[RPBE] SmNi4Sn2 (space group I4/mcm), (100) surface (remark: on (100), C next to Sm, H to Ni): dissociative chemisorption energy of CH4 with fragments on neighbouring sites at the RPBE level = -0.07 eV
[RPBE] Y2AgZn16(0001) surface (space group R3m) (remark: on the YZn3 side of (0001), next to Y and Zn): dissociative chemisorption energy of CH4 with fragments on neighbouring sites at the RPBE level = 0.64 eV